Simulation summary

Within r2SCAN, the Cu2GeTe3(101) surface in #44 is found to have an adsorption energy of H by r2SCAN of -0.02 eV, an adsorption energy of CH3 by r2SCAN of 0.28 eV and an adsorption energy of H less that of CH3 by r2SCAN of -0.31 eV.
MgAlBO4 in #62 (ion: Cu, by: interstitial, directions: 1) was studied in r2SCAN (on a learned potential's structures, which DFT didn't relax again where its forces were small, with any size correction from that potential's own relaxations), where its migration barrier for interstitial Cu along the easiest path equals 0.56 eV.